Calculated properties

compound  case  theory  remark  result
a free-standing (101) film of 8 cation layers cut from polar orthorhombic (Pca21) Hf0.5Zr0.5O2  polar axis c, Hf and Zr in alternate planes, with 1 × (O replaced by N on the positive face and H⁺ added on the negative face) per 37 Å² cell  r2SCAN on r2SCAN+rVV10 geometries  not checked against measurements; the bare film is only metastable  formation energy per surface charge pair from the bare film and NH$_3$, with H$_2$O as byproduct (negative values are favorable) 0.237 eV
low-cristobalite SiO$_2$(101) carrying 4.9 single (Q³) SiOH groups per 100 Å²  reaction Ta-O-H* + AlMe3 → Ta-O-AlMe2* + CH4 (next cycle's ligand exchange; following O-H* + TaCl5 → O-TaCl4* + HCl and then O-TaCl4* + H2O → O-TaCl3(OH)* + HCl and then O-TaCl3(OH)* + H2O → O-TaCl2(OH)2* + HCl and then O-TaCl2(OH)2* + H2O → O-TaCl(OH)3* + HCl and then O-TaCl(OH)3* + H2O → O-Ta(OH)4* + HCl; the grafted Ta is bonded to one O and one OH of the surface), computational cell spanning 1.63 nm^2  transition-state theory on r2SCAN+rVV10  this method missed its lab check on barriers  log10(k$_f$/s⁻¹) at 100 °C starting from the adsorbed pre-reaction complex 4.2; log10(k$_f$/s⁻¹) at 200 °C starting from the adsorbed pre-reaction complex 6.3; log10(k$_f$/s⁻¹) at 300 °C starting from the adsorbed pre-reaction complex 7.6; log10(k$_f$/s⁻¹) at 400 °C starting from the adsorbed pre-reaction complex 8.5